First-principles data

Task: estimate the r2SCAN with a full core hole result for an O atom (neighbours Zn at 2.01 Å (which has 3 O), In at 2.05 Å (6 O), Zn at 2.09 Å (4 O), In at 2.18 Å (6 O); 2.76 Å from the defect) at an O vacancy (charge 0; the missing O was bonded to 1 In and 2 Zn; nearest metals Zn at 1.6 Å, Zn at 1.6 Å, In at 1.8 Å, In at 3.1 Å and In at 3.6 Å) in amorphous indium-zinc oxide (5:1 In:Zn) (1 eV broadening, energy scale calibrated to ZnO's measured peak) (remark: not checked against measurements; a learned potential made the glass).
Answer: O K-edge XAS peak cross-section (1st of 2 peaks) 1.06 Mb and σ_peak (O K-edge, 2nd of 2 peaks) 0.80 Mb

Task: estimate the r2SCAN with a full core hole result for an O atom (neighbours Ga at 1.87 Å (which has 4 O), Zn at 1.93 Å (4 O), Zn at 2.00 Å (5 O), Zn at 2.01 Å (4 O)) in amorphous gallium-zinc oxide (1:2 Ga:Zn) (defect-free, quenched sample 2, 1 eV broadening, energy scale calibrated to ZnO's measured peak) (remark: not checked against measurements; a learned potential made the glass).
Answer: O K-edge XAS peak cross-section (1st of 2 peaks) 1.13 Mb and σ_peak (O K-edge, 2nd of 2 peaks) 1.11 Mb

Task: estimate the LAK with a full core hole on r2SCAN geometries result for an O atom (neighbours Zn at 1.93 Å (which has 5 O), Zn at 1.95 Å (4 O), Ga at 2.05 Å (5 O), In at 2.47 Å (4 O); 3.47 Å from the defect) at an O vacancy (charge 0; the missing O was bonded to 1 In, 1 Ga and 1 Zn; nearest metals Ga at 1.5 Å, In at 1.8 Å, Zn at 2.5 Å, Ga at 3.3 Å and Ga at 3.5 Å) in amorphous In-Ga-Zn oxide (In:Ga:Zn = 1:4:1) (1 eV broadening, energy scale calibrated to ZnO's measured peak) (remark: not checked against measurements; a learned potential made the glass).
Answer: O K-edge XAS peak cross-section (1st of 3 peaks) 1.02 Mb, σ_peak (O K-edge, 2nd of 3 peaks) 0.78 Mb and oxygen K-edge X-ray absorption cross section at peak 3 of 3 0.42 Mb

Task: estimate the r2SCAN with half a core hole result for an O atom (neighbours Ga at 1.88 Å (which has 5 O), Ga at 2.01 Å (5 O), Ga at 2.03 Å (5 O), Zn at 2.18 Å (5 O)) in amorphous In-Ga-Zn oxide (In:Ga:Zn = 1:3:2) (defect-free, quenched sample 7, 1 eV broadening, energy scale calibrated to ZnO's measured peak) (remark: not checked against measurements; a learned potential made the glass).
Answer: O K-edge XAS peak cross-section (1st of 2 peaks) 1.41 Mb and σ_peak (O K-edge, 2nd of 2 peaks) 1.04 Mb

Task: estimate the r2SCAN with a full core hole result for an O atom (neighbours Zn at 2.01 Å (which has 4 O), Zn at 2.05 Å (4 O), Zn at 2.05 Å (4 O), In at 2.19 Å (6 O)) in amorphous InGaZnO₄ cooled from the melt at 270 K/ps (defect-free, quenched sample 5, 1 eV broadening, energy scale calibrated to ZnO's measured peak) (remark: not checked against measurements; a learned potential made the glass).
Answer: O K-edge XAS peak cross-section (1st of 4 peaks) 0.86 Mb, σ_peak (O K-edge, 2nd of 4 peaks) 0.83 Mb, oxygen K-edge X-ray absorption cross section at peak 3 of 4 0.54 Mb and O K-edge NEXAFS peak height (absolute cross section, 4th of 4 peaks) 0.38 Mb

Q: What does r2SCAN with a full core hole give for an O atom (of a hydroxyl; neighbours In at 2.20 Å (which has 5 O), Zn at 2.26 Å (5 O), In at 2.40 Å (6 O); H at 1.005 Å; 1.0 Å from the defect) at interstitial H (charge +1; as a hydroxyl; nearest metals In at 2.5 Å, In at 2.6 Å, Ga at 2.6 Å, Zn at 2.7 Å and In at 2.7 Å) in amorphous 2:1:3 indium-gallium-zinc oxide (1 eV broadening, energy scale calibrated to ZnO's measured peak) (remark: not checked against measurements; a learned potential made the glass)?
A: The O K-edge XAS peak cross-section (1st of 2 peaks) is 0.78 Mb and the σ_peak (O K-edge, 2nd of 2 peaks) is 1.50 Mb.

Q: What does r2SCAN with a full core hole give for an O atom (neighbours Ga at 1.88 Å (which has 4 O), Zn at 1.95 Å (4 O), In at 2.16 Å (6 O)) in amorphous In-Ga-Zn oxide (In:Ga:Zn = 1:1:4) (defect-free, quenched sample 6, 1 eV broadening, energy scale calibrated to ZnO's measured peak) (remark: not checked against measurements; a learned potential made the glass)?
A: The O K-edge XAS peak cross-section (1st of 2 peaks) is 1.10 Mb and the σ_peak (O K-edge, 2nd of 2 peaks) is 0.71 Mb.

Q: What does r2SCAN with a full core hole give for an O atom (neighbours In at 2.06 Å (which has 5 O), In at 2.15 Å (6 O), In at 2.20 Å (6 O), In at 2.36 Å (6 O)) in amorphous indium-gallium oxide (2:1 In:Ga) (defect-free, quenched sample 3, 1 eV broadening, energy scale calibrated to ZnO's measured peak) (remark: not checked against measurements; a learned potential made the glass)?
A: The O K-edge XAS peak cross-section (1st of 3 peaks) is 1.03 Mb, the σ_peak (O K-edge, 2nd of 3 peaks) is 0.66 Mb and the oxygen K-edge X-ray absorption cross section at peak 3 of 3 is 0.85 Mb.

Task: estimate the r2SCAN with a full core hole result for an O atom (neighbours Zn at 1.89 Å (which has 4 O), In at 2.19 Å (6 O), In at 2.21 Å (5 O), In at 2.27 Å (5 O); 3.0 Å from the defect) at an O vacancy (charge 0; the missing O was bonded to 3 In and 1 Zn; nearest metals In at 2.0 Å, In at 2.1 Å, Zn at 2.5 Å, In at 2.7 Å and Zn at 2.9 Å) in amorphous 3:1:1 indium-gallium-zinc oxide (1 eV broadening, energy scale calibrated to ZnO's measured peak) (remark: not checked against measurements; a learned potential made the glass; it may ionize in a larger cell).
Answer: O K-edge XAS peak cross-section (1st of 2 peaks) 0.90 Mb and σ_peak (O K-edge, 2nd of 2 peaks) 0.81 Mb

Task: estimate the r2SCAN with a full core hole result for an O atom (neighbours Zn at 1.96 Å (which has 4 O), Zn at 2.01 Å (4 O), Zn at 2.04 Å (4 O), In at 2.17 Å (3 O); 2.91 Å from the defect) at an O vacancy (charge 0; the missing O was bonded to 2 In and 2 Zn; nearest metals In at 1.7 Å, Zn at 1.9 Å, Zn at 2.1 Å, In at 2.9 Å and Zn at 3.2 Å) in amorphous indium-zinc oxide (1:5 In:Zn) (1 eV broadening, energy scale calibrated to ZnO's measured peak) (remark: not checked against measurements; a learned potential made the glass; it may ionize in a larger cell).
Answer: O K-edge XAS peak cross-section (1st of 3 peaks) 0.95 Mb, σ_peak (O K-edge, 2nd of 3 peaks) 1.12 Mb and oxygen K-edge X-ray absorption cross section at peak 3 of 3 0.43 Mb

Task: estimate the LAK with a full core hole on r2SCAN geometries result for an O atom (neighbours Ga at 1.85 Å (which has 4 O), Ga at 1.89 Å (4 O), Ga at 1.98 Å (3 O); 3.07 Å from the defect) at an O vacancy (charge 0; the missing O was bonded to 1 Ga and 3 Zn; nearest metals Zn at 1.6 Å, Ga at 1.6 Å, Zn at 1.8 Å, Ga at 3.0 Å and Zn at 3.0 Å) in amorphous Ga-Zn oxide (Ga:Zn = 1:1) (1 eV broadening, energy scale calibrated to ZnO's measured peak) (remark: not checked against measurements; a learned potential made the glass).
Answer: O K-edge XAS peak cross-section (1st of 2 peaks) 0.93 Mb and σ_peak (O K-edge, 2nd of 2 peaks) 1.10 Mb

Task: estimate the r2SCAN with a full core hole result for an O atom (neighbours Ga at 1.84 Å (which has 4 O), Ga at 2.00 Å (5 O), Zn at 2.05 Å (4 O), Zn at 2.18 Å (5 O)) in amorphous 3:2:1 indium-gallium-zinc oxide (defect-free, quenched sample 7, 1 eV broadening, energy scale calibrated to ZnO's measured peak) (remark: not checked against measurements; a learned potential made the glass).
Answer: O K-edge XAS peak cross-section (1st of 2 peaks) 1.25 Mb and σ_peak (O K-edge, 2nd of 2 peaks) 0.94 Mb